compound; space group; case; functional; remark; result
amorphous In-Ga-Zn-O (In:Ga:Zn = 2:1:3); -; "Zn atom (bonded to 5 O; 3.26 Å from the defect) at an O vacancy (charge 0; the missing O was bonded to 2 In and 1 Zn; nearest metals Zn at 1.3 Å, In at 2.1 Å, In at 2.2 Å, Ga at 2.9 Å and Ga at 3.0 Å)"; HSE06 on r²SCAN geometries; "such values missed their lab check; a learned potential made the glass"; C_Q(⁶⁷Zn) 28.4 MHz
model 3 of an O vacancy near the interface of SiO2 on polar 4H-SiC faces; -; depth 1.1 Å in a-SiO2 from interface 1, on Si-face 4H-SiC (0001), site with 2 Si bonds; HISS; "one site in one model; shallow levels aren't counted"; "equilibrium defect charge at EF − EV = 0, referenced to the 4H-SiC valence band 2 e; q at EF = E_CBM (4H-SiC) 0.00 e"
Cl-terminated Si0.5Ge0.5(100)-(2×1) (one Cl per dimer atom); -; "surface Ge atom (bonded to 2 Cl, Si and Ge; 2.1 Å below the adsorbate-free surface's top heavy atom) beside intact adsorbed O2, at a coverage of 0.82/nm²"; r²SCAN+rVV10; "one random arrangement of the alloy; at best metastable, as a reacted form is lower; a bond of the surface opens"; "d_min(Ge–Cl) 2.13 angstrom; longest Ge-Cl bond distance 2.58 angstrom; Ge-Si bond distance 2.41 angstrom; Ge–Ge bond length 2.43 angstrom"
Os; P63/mmc; in tension along [10-10], other stresses relaxed; GGA-PBEsol; past the first instability in r2SCAN; "tensile stress (true) at 15% extension 53.8 GPa; tensile stress (true) at 17.5% extension 54.0 GPa; tensile stress (true) at 20% extension 52.3 GPa"
bare Au(111); -; "C atom (in CH3; bonded to 3 H, and to Au of the surface) of the adsorbed product of the step AlMe3 → AlMe2* + Me*, coverage 0.86 per nm²"; r²SCAN ΔSCF on r²SCAN+rVV10 geometries; "its lab check passed, but had no case like this; the real surface's full reconstruction is left out; the product may have lower forms"; binding energy of the C 1s photoemission line (zero at the Fermi level, calibrated using one measured line) 282.78 eV
monoclinic O2Zr; -; platinum substitutional on zirconium (PtZr), spin magnetic moments of 1 and 0 μB in charge states -1 and -2, respectively, metastable in charge state -2; HSE06; one charge is never the lowest (negative U); "transition level ε(-2/-1) measured from the VBM 3.78 eV; transition level ε(-2/-1) measured down from the CBM 1.51 eV"
amorphous Ga-Zn oxide (Ga:Zn = 2:1); -; "O atom (neighbours Ga at 1.84 Å (which has 4 O), Ga at 1.90 Å (4 O), Ga at 1.93 Å (4 O); 2.56 Å from the defect) at an O vacancy holding one H (charge +1; as H on metal; the missing O was bonded to 2 Ga and 1 Zn; nearest metals Ga at 1.9 Å, Zn at 2.0 Å, Ga at 2.5 Å, Ga at 2.5 Å and Zn at 3.5 Å)"; r²SCAN; "not checked against measurements; a learned potential made the glass; includes a lasting rearrangement of the glass; without the cell's charged background, about 0.2 eV higher per unit of positive charge; with the core hole its sign may differ"; "initial-state O 1s binding energy relative to the average for oxygen in the defect-free film 0.98 eV; initial-state O 1s core-level binding energy shift relative to the same atom in the defect-free structure 0.94 eV"
amorphous In-Ga-Zn-O (In:Ga:Zn = 2:1:1); -; O atom (neighbours Ga at 1.98 Å (which has 5 O), In at 2.11 Å (5 O), In at 2.20 Å (6 O), In at 2.32 Å (6 O)), sample 8, generated by quenching, no defect introduced; r²SCAN ΔSCF; "not checked against measurements; a learned potential made the glass"; ΔBE(O 1s) relative to the O mean in the defect-free film 0.05 eV
wurtzite GaN; P63mc, No. 186; vacancy-boron pair (VGa–BGa), charge -1, C1 symmetry, local vibrational mode: the 2nd highest of 6 found about its light atoms; r²SCAN; may lie within the host's longitudinal optical band; inclination to the c axis of the motion of the boron atom in the defect 34 °
reaction [WO(OH)3(H2O)2] + C4H6O6 ⇌ [WO(C4H4O6)(OH)(H2O)] + 3 H2O in aqueous solution; -; ligand, in any protonation state: L-tartrate; PBE0-D3(BJ)/SMD//B3LYP-D4 with 12 explicit outer waters; not checked against measurements, and ωB97M-V/SMD's mean absolute error on binding constants is 2.5 log units; log10 equilibrium constant (25 °C) 6.8
a-HfOF2; -; top Hf atom (originally bonded to 6 F) carrying 4 C2H5 (the surface has 4 F fewer), A = 1.39 nm² per surface cell; r²SCAN+rVV10; one site of one small amorphous model; "atoms-in-molecules (AIM) Bader charge of Hf 2.37 e; total Bader charge on the ligands -2.00 e; Hf atom outward displacement 0.16 angstrom; length of the shortest bond between Hf and a surface atom 2.09 angstrom; Nb(Hf–surface), remaining 2"
a single Al adatom at a B step (with a triangular microfacet), with Mg in every second site of its edge, of Al(111); -; -; transition-state theory on PBEsol with r²SCAN+rVV10's prefactor; "the same calculation in r2SCAN+rVV10 missed its lab check on barriers; the added element's arrangement is assumed"; "single-path rate of adatom descent at the step via the hopping mechanism at 25 °C 1.6 s⁻¹; single-path rate of adatom descent at the step via the hopping mechanism at 100 °C 550 s⁻¹; single-path rate of adatom descent at the step via the hopping mechanism at 250 °C 420000 s⁻¹; single-path rate of adatom descent at the step via the hopping mechanism at 400 °C 1.7e+07 s⁻¹"